Computed values

At the HSE06 level, monoclinic Cu2Hg3S4 [#15] shows a calculated band-gap energy of 0.74 eV.

At the DD-RSH-CAM with spin-orbit coupling level, chalcopyrite BeGeP2 shows a calculated band-gap energy of 1.66 eV.

According to G0W0 with spin-orbit coupling, hexagonal Ba3Rh(CN)3 [#176] has a calculated band-gap energy of 1.29 eV.

According to r2SCAN+rVV10, tetragonal SrEu2Zn [#123] has a calculated band-gap energy of 0.00 eV.

According to PBE0, monoclinic Ba2Zn2(AsO4)2(TeO3) [#14] has a calculated band-gap energy of 5.97 eV.

According to HSE06, α-PbSnF4 has a calculated band-gap energy of 4.24 eV. In the lab, PbSnF4 (fluorite, Fm-3m) shows a band gap of 3.5 eV (quenched to room temperature).

At the r2SCAN+rVV10 level, NbMo2O8 [C2/m] shows a calculated band-gap energy of 0.00 eV.

At the r2SCAN+rVV10 level, BaAg2S2 [P-3m1] (no spin) shows a calculated band-gap energy of 1.35 eV.